At the r²SCAN level, ZnAu2Al intermetallic (space group P4/mmm) shows an enthalpy of formation of -0.3 eV atom⁻¹.
According to PET-OMat-S (machine-learned potential), HfTiSi (space group Ima2) has an enthalpy of formation of -0.7 eV atom⁻¹.
At the LDA level, Ca2Rh intermetallic (space group I4/mcm) shows an enthalpy of formation of -0.4 eV atom⁻¹.
According to r²SCAN+rVV10, ordered Ga0.625In0.375N (space group P3m1) has an enthalpy of formation of -0.4 eV atom⁻¹.